First-principles data

BO3Rh (space group P6_3/m) | r2SCAN | volume: 10.3 Å³ per atom
F7K2V (space group Imm2) | r2SCAN+rVV10 | formation energy: -3.02 eV per atom
O5Ta2 (space group I-4) | r2SCAN | density: 7.66 g/cm³ | energy above competing phases: -108 meV/atom | cohesive energy: 7.39 eV/atom; vs lab value: O5Ta2 (rhombic): cohesive energy 7.1745 eV per atom (0 K); O5Ta2 (tetragonal (high)): density 8.5 g/cm³
CrO4Sb (space group Cmmm) | r2SCAN+U | formation energy: -1.99 eV per atom
SrPdCd2 (space group Cmcm) | r2SCAN | density: 7.22 g/cm³ | energy above competing phases: -23 meV/atom | cohesive energy: 2.53 eV/atom | states at Fermi level: 0.55 per eV per atom
ordered Zr0.5Ti0.5S2 (space group P2/m) | r2SCAN+D4 | volume: 21.3 Å³ per atom
GeO6SrTe (space group P312) | Boltzmann equation in r2SCAN | mean lattice thermal conductivity at 300 K by the Boltzmann equation in r2SCAN: 10.13 W/(m K)
CuPbS3Sc (space group C2/m) | r2SCAN | electronic permittivity: 9.42 | lowest optical vibration at Γ: 32 cm⁻¹ | highest vibration at Γ, with the longitudinal shift: 375 cm⁻¹